{"compound": "TaMo", "space_group": "Pm-3m", "method": "EAM (force field)", "ΔE_mix vs. Im3̄m Mo and Im3̄m Ta [meV/atom]": -82.66}